Calculated properties

compound	space group	system	method	result
PdPtSi<sub>2</sub>	P2<sub>1</sub>/m, no. 11	ε_[010] = -1.5%, uniaxial	PBEsol	ΔE vs. the undeformed cell 1.255 meV/atom; longitudinal stress in uniaxial tension (+) or compression (−) -1.570 GPa
LiGaS<sub>2</sub> (lithium gallium sulfide)	P-3m1, no. 164	(0001)-plane biaxial strain: +3%	PBE	ΔE vs. the undeformed cell 15.07 meV/atom; average in-plane normal stress (+ tensile, − compressive) 4.726 GPa
GeSi<sub>2</sub>	Cm, no. 8	+1.5% equibiaxial strain in (001), other strain components zero	GFN1-xTB (tight binding)	ΔE vs. the undeformed cell 5.581 meV/atom; average in-plane normal stress (+ tensile, − compressive) 2.517 GPa
ordered Sn<sub>0.3</sub>Si<sub>0.2</sub>Ge<sub>0.5</sub>	R3m, no. 160	under uniaxial strain of +1.6% in the [0001] direction, other dimensions fixed	MACE-MPA-0 (machine-learned potential)	ΔE vs. the undeformed cell 2.037 meV/atom; longitudinal stress in uniaxial tension (+) or compression (−) 1.536 GPa